SiH2I2 adsorbed on Si(111)-(1×1)-H with monolayer H termination of the top Si atoms, intact molecule, surface coverage 0.87 nm^-2; r2SCAN+rVV10; shortest nonbonded distance from adsorbate I to surface H: 3.37 Å; largest change in I-Si bond length on adsorption: 0.003 Å; largest change in Si-H bond length on adsorption: 0.002 Å
Ta in place of Ga at the 180° domain wall on (10-10) in wurtzite GaN, the zigzag inversion boundary IDB*, charge +2, one defect per 99 Å² of wall, wall moving held flat; PBEsol on r2SCAN+rVV10 geometries (remark: not checked against measurements; uncorrected for its images' field, which can attract the wall); barrier for the wall to step through the defect (easier direction): 2.570 eV; barrier for the wall to step through the defect (harder direction): 2.770 eV; highest overall climb for the wall to pass the defect (easier direction): 3.504 eV; highest overall climb for the wall to pass the defect (harder direction): 3.552 eV
Te-doped InAs (F-43m, 6.25% of As sites substituted, 1.1×10²¹ cm⁻³), ordered neutral dopants, r2SCAN+rVV10 lattice parameters of the pristine host, spin-orbit coupling neglected; DFT-r2SCAN (remark: not checked against measurements); Fermi level above the conduction band edge (undoped host with as many electrons in rigid bands): 1.450 eV; density of states at the Fermi level (undoped host with as many electrons in rigid bands): 5.3e+21 per eV per cm³
gas-phase reaction HCl + SiH(NH2)3 → H2 + SiCl(NH2)3, second reactant: a molecular model of a hydride on nitride; surface modeled: silicon nitride; ωB97M-V//ωB97X-D3(BJ) (remark: not checked against measurements); reaction enthalpy at 298 K: -105.3 kJ/mol; Gibbs energy of reaction at 100 °C and 1 bar: -96.0 kJ/mol; Gibbs energy of reaction at 200 °C and 1 bar: -93.9 kJ/mol; Gibbs energy of reaction at 300 °C and 1 bar: -92.0 kJ/mol; Gibbs energy of reaction at 400 °C and 1 bar: -90.3 kJ/mol
gas-phase reaction Si(CH3)3(NHSi(CH3)3) + cyclo[NHSiH2NHSiH2] → Si(CH3)3(cyclo[NSiH2NHSiH2]) + Si(CH3)3(NH2), second reactant: a molecular model of a silazane ring of two Si; surface modeled: silicon nitride; ωB97X-D3(BJ) (remark: a structure keeps a stray imaginary mode); reaction entropy at 298 K and 1 bar: 31.6 J/(mol K); zero-point contribution to the reaction enthalpy: -0.4 kJ/mol
reaction Ru(Me-amd)2(CO)2* → Ru(Me-amd)(CO)2* + Me-amd* on Ru(0001), Me-amd: N,N'-dimethylacetamidinate; RPBE//rev-vdW-DF2 (remark: DFT didn't follow the whole path); activation barrier from the adsorbed reactant: 0.09 eV; energy of the transition state relative to the gas-phase reactant: -0.08 eV
wz-GaN with a cation-site Sc concentration of 16.7%, (0001) epitaxial film, -1% biaxial strain, alloy modeled by one Ga40Sc8N48 SQS; DFT-r2SCAN (remark: not checked against measurements); electromechanical coupling kt²: 2.4 %
reaction Ru(EtCp)2* → Ru(EtCp)* + (EtCp)* on Ru/Si-terminated CsCl-type RuSi(110); harmonic transition-state theory on rev-vdW-DF2 (remark: this method missed its lab check on barriers; the saddle is mainly another motion than the bond's breaking); log10 of the forward rate constant in s⁻¹ (200 °C): -7.7; log10 of the forward rate constant in s⁻¹ (300 °C): -4.0; log10 of the forward rate constant in s⁻¹ (400 °C): -1.4; log10 of the backward rate constant in s⁻¹ (300 °C, per site at unit coverages): -11.4; log10 of the reaction probability per collision from the gas (300 °C): -13.9
LaF3(0001) surface, ligand transfer F* + Si(CH3)4 → CH3* + SiF(CH3)3, which hands CH3 to a top La atom (originally bonded to 9 F), 1.33 nm² supercell; RPBE//r2SCAN+rVV10 (remark: not checked against measurements; other bonds change too); reaction energy (from the separated reactants to the separated products): 1.51 eV; reaction energy (from the separated reactants to the adsorbed products, before desorption): 2.34 eV
Ti(NMe2)4 adsorbed on bare Mo(110), coverage 0.89 per nm², intact; vdW-DF2 (remark: the same calculation in r2SCAN+rVV10 missed its lab check); adsorption energy (negative if bound): -1.64 eV
gas-phase ion-pair formation e⁻ + CH2=CHCN → C2H3⁺ + CN⁻ + e⁻, parent molecule: acrylonitrile; ωB97M-V//ωB97X-D3(BJ) (remark: not checked against measurements); thermochemical threshold energy at 0 K: 10.18 eV
separation of Si(OH)⁺ into Si⁺ and OH fragments in vacuum; ωB97M-V//ωB97X-D3(BJ) (remark: not checked against measurements); dissociation energy at 0 K: 6.57 eV
amorphous SiO2 with a surface OH density of 4.1 nm⁻², band of the symmetric C-H stretch of CH3 bonded to O (2 modes per cell) at the reacting site after the step O-H* + Si(nPr)(OMe)3 → O-Si(nPr)(OMe)2* + MeOH, 1.5 nm² surface cell; DFT-PBEsol (remark: not checked against measurements; one small patch, and a learned potential made the glass; the product may have lower forms; rough, from few k-points); infrared intensity (per cell, summed over both in-plane directions): 52 km/mol
gaseous WCl5(NH2)⁺, doublet, cation of: amidopentachlorotungsten; ωB97X-D3(BJ); zero-point energy: 0.864 eV
amorphous In-Zn-O with In:Zn = 1:3, O atom (bonded to 4 Zn at 1.98 to 2.20 Å), defect-free, melt-quenched sample 1; HSE06 on r2SCAN geometries (remark: such values missed their lab check; a learned potential made the glass); quadrupole coupling C_Q of ¹⁷O: -2.31 MHz
hydrogenated amorphous silicon carbide (SiC:H) with 42% H (modelled as Si40C44H60), reaction Si-CH3 + H2 → Si-H + CH4 of one molecule with one Si-CH3 bond, at one 1.86 Å bond picked as typical, with the attacked Si bonded to 4 C, and the leaving C to 3 H and 1 Si at angles of 107°, 113° and 114° to the bond; r2SCAN+rVV10 (remark: barely checked against measurements; the glass is a bond-switching model; other bonds change too; probably about 0.2 eV too low, to judge by coupled cluster on molecules); transition-state energy (relative to the free gas and the empty glass): 2.89 eV; activation barrier (from the molecule's lowest state beside the bond): 2.93 eV
diamond-cubic Ge, H_i–P_Ge pair, at the measured lattice, charge 0, C3v symmetry, atom: the defect's H, with 1 Ge as neighbours; DFT-r2SCAN (remark: the structure may be metastable in r2SCAN); on-site force constant (stiffest axis, with all other atoms held): 11.4 eV/Å²; on-site force constant (middle axis, with all other atoms held): 2.20 eV/Å²; on-site force constant (softest axis, with all other atoms held): 2.19 eV/Å²; harmonic zero-point energy with H less that with D: 60 meV
gaseous W(CO)(NO)⁺, cation of: carbonyl(nitrosyl)tungsten; ωB97M-V//ωB97X-D3(BJ) (remark: a ground state's spin is unsure; spin-contaminated); ground-state spin multiplicity: 3
an O vacancy with added 2 H near the interface of amorphous Al2O3 on bixbyite In2O3(001), 2.4 Å into the bixbyite In2O3 from interface 1; DFT-HSE06 (remark: one site in one model; a metastable level; the passivant doesn't stay bonded at the defect; its depth differs with its charge; this method missed its lab check); transition level above valence band of bixbyite In2O3 (+3/+2): 1.60 eV
H at an interstitial site in amorphous InGaZnO4 formed by cooling at 270 K/ps, H attached to In at a distance of 1.72 Å, q = -1, no O closer to H than the one at 2.83 Å; DFT-r2SCAN (remark: a learned potential made the glass; this method's wavenumbers just missed their lab check); highest harmonic wavenumber of H: 1777 cm-1; Bader charge of H: -0.33 e
clean GaAs(001)-c(4×4)α, reaction SiH4(g) → SiH3* + H* (dissociative adsorption; SiH3 goes to the As atom and H to the Ga atom) at the two atoms of one dimer (bare Ga and bare As), the dimer is the middle one of its block, 1.28 nm² cell; RPBE//r2SCAN+rVV10 (remark: not checked against measurements); adsorption energy before reaction (negative if bound): 0.13 eV; reaction energy (from the separated reactants to the product): 0.08 eV
amorphous Al2O3 on amorphous InGaZn4O7, O atom (bonded to 1 Al at 1.84 Å, 1 Zn at 2.04 Å and 2 In at 2.23 to 2.49 Å; 3.9 Å from the defect's centre; 0.2 Å into the amorphous InGaZn4O7 from the interface) at an O vacancy with added 2 F (charge 0; 0.9 Å into the amorphous Al2O3 from the interface) in a stack; DFT-HSE06 (remark: one small model of the interface); intrinsic-atomic-orbital (IAO) charge of O (ground state): -0.96 e
the reaction CHCCH* → CHC* + CH* on Si-terminated CoSi2(111); optB88-vdW//rev-vdW-DF2 (remark: not checked against measurements); reaction energy (each species adsorbed separately): 0.95 eV
the reaction Rh(Me-amd)* → Rh* + Me-amd* on Al/Rh-terminated RhAl(110), Me-amd: N,N'-dimethylacetamidinate; optB88-vdW//rev-vdW-DF2 (remark: this method puts whole depositions too far uphill); reaction energy (each species adsorbed separately): -0.11 eV
the reaction CCCCC* → CCC* + C2* on Al/Sc-terminated Al3Sc(111); RPBE//rev-vdW-DF2 (remark: not checked against measurements; the surface itself rearranges); reaction energy (each species adsorbed separately): 0.04 eV
wurtzite GaN [P63mc], F on N's site, charge +2; DFT-PBEsol; on-site force constant of F (softest direction): 3.5 eV/Å²; on-site force constant of F (intermediate direction): 3.6 eV/Å²; on-site force constant of F (stiffest direction): 3.6 eV/Å²
RhH(CO)2(ads) → RhH(CO)(ads) + CO(ads) on Rh(111); harmonic transition-state theory on r2SCAN+rVV10//rev-vdW-DF2 (remark: the same calculation in rev-vdW-DF2 missed its lab check on barriers; the slab's lower magnetic state isn't used); log10 of the forward rate constant in s⁻¹ (200 °C): 9.8; log10 of the forward rate constant in s⁻¹ (300 °C): 10.4; log10 of the forward rate constant in s⁻¹ (400 °C): 10.8; log10 of the backward rate constant in s⁻¹ (300 °C, per site at unit coverages): 10.3
gas-phase ion-pair formation e⁻ + BBr3(thf) → BBr2(thf)⁺ + Br⁻ + e⁻, thf: tetrahydrofuran; B2GP-PLYP-D3(BJ)//ωB97X-D3(BJ) (remark: not checked against measurements); thermochemical threshold energy at 0 K: 5.79 eV
interstitial H near the interface of pseudomorphic Si0.5Ge0.5 on Si(001), 0.0 Å into the Si from interface 1, bonded to 1 Ge + 1 Si at charge +1, bonded to 1 Si at charge -1; DFT-r2SCAN (remark: one site in one model; the same calculation in HSE06 missed its lab check); transition level above valence band of Si0.5Ge0.5 (+1/-1): 0.02 eV
regular Ga-O bond near the interface of amorphous Al2O3 on β-Ga2O3(-201), 1.8 Å into the β-Ga2O3 from interface 1, total charge 0, reaction: Ga-O + H2 → Ga-H + H-O; HISS + transition-state theory with a kT/h prefactor (remark: one path at one site in one model; the products have a lower arrangement; not checked against measurements); log10 of the zero-point-corrected reverse rate per second (at 125 °C): 10.5; log10 of the zero-point-corrected reverse rate per second (at 400 °C): 11.7
the first transition state in the aqueous cleavage of the In-O bond of In(OH)2(H2O)-OIn(OH)2(H2O) (a cluster model of In2O3) by H2SO4, 3 further explicit waters, etchant at 1 mol/L, its parts already together, a path on which the metal first binds the new group; at this point: In-O forms; B3LYP-D4/C-PCM; In-O distance (bond to the leaving group): 2.141 Å; magnitude of the imaginary frequency: 66 cm-1; In-O distance (forming bond): 3.120 Å; angle between the forming bond and the bond to the leaving group: 78 degrees
bare tungsten(110), reaction WCl5 → WCl4* + Cl* at a full inhibitor layer of aniline (bound by aniline → C6H6N* + ½ H2; 2.0 per nm²), supercell area 1.48 nm², p_gas = 10 Pa; transition-state theory on r2SCAN+rVV10 (remark: not checked against measurements; from a constrained structure, not a true saddle; the inhibitors move aside, over an unknown barrier; the product can fall back, so it assumes a further step that takes 1 s; with estimated vibrations); log10 of the net rate per site in s⁻¹, ignoring competing reactions (250 °C): 2.8; log10 of the net rate per site in s⁻¹, ignoring competing reactions (400 °C): 2.2; log10 of the net rate per site in s⁻¹, ignoring competing reactions (550 °C): 1.8